Computed values

transition-state theory on r²SCAN+rVV10 (no better than guessing on published processes) run on bare Cu(100) versus amorphous SiO2 with 4.1 OH per nm², initial uptake of HfCl4 with no inhibitor, precursor at 10 Pa (remark: this method missed its lab check on sticking probabilities; first steps on ideal surfaces, not a film's selectivity; one patch of a glass that a learned potential made; the slab has a lower form; this approach missed its lab check on selectivity; uptake on Cu(100) may be too high) finished: log10 of the ratio of the uptake rate on Cu(100) to that on SiO2 at 150 °C = 0.0